Q: What does r2SCAN+rVV10 give for Te6Br2Cl2 (P-1)?
A: The mean atomic volume is 31.6 Å³/atom.